Calculated properties

hexagonal WNbS$_{2}$Te$_{2}$ [P$\bar{6}$m2, No. 187], (0001)-plane biaxial strain: -3.6% / rev-vdW-DF2 / density of states N(E) averaged over approximately E$_{F}$ ± 0.2 eV: 0.568 states/eV per atom / total energy per atom referenced to zero strain: 33.42 meV/atom / ⟨σ$_{∥}$⟩ (tension positive): -7.499 GPa
orthorhombic niobium tantalum silicide NbTa$_{3}$Si$_{4}$ [Pmmm, No. 47] / PBEsol / density of states N(E) averaged over approximately E$_{F}$ ± 0.2 eV: 0.422 states/eV per atom